[r2SCAN+U] Ba2Cu2Fe2La2O11 (P4mm, No. 99): NN Fe–O separation = 1.77 Å, NN Cu–O separation = 1.91 Å, NN La–O separation = 2.65 Å, NN Ba–O separation = 2.79 Å
[r²SCAN] As4Hf2NiPd3Zr (Pm, No. 6): NN Ni–As separation = 2.35 Å, NN Pd–As separation = 2.48 Å, NN Zr–As separation = 2.68 Å, NN Hf–As separation = 2.71 Å
[r2SCAN+rVV10] Cl5HgRb2Tl (Cmcm, No. 63): NN Hg–Cl separation = 2.58 Å, NN Tl–Cl separation = 2.92 Å, NN Rb–Cl separation = 3.33 Å
[r²SCAN] Ba2Pu3O8 (C2/m): NN Pu–O separation = 2.20 Å, NN Ba–O separation = 2.64 Å
[r2SCAN+rVV10] RbHgZnCl5 (C2/c): NN Zn–Cl separation = 2.26 Å, NN Hg–Cl separation = 2.48 Å, NN Rb–Cl separation = 3.20 Å
[r²SCAN] Ti2VPt9 (P4/mmm): NN Ti–Pt separation = 2.74 Å, distance between nearest platinum atoms = 2.76 Å, NN V–Pt separation = 2.77 Å
[r2SCAN+rVV10] C12H8Br2O2S (C2/c, No. 15): NN C–H separation = 1.08 Å, distance between nearest carbon atoms = 1.38 Å, NN O–S separation = 1.44 Å, NN C–Br separation = 1.90 Å
[r²SCAN] CoIr2La8Ni (Cmmm, No. 65): NN La–Co separation = 2.69 Å, NN La–Ni separation = 2.78 Å, NN La–Ir separation = 2.81 Å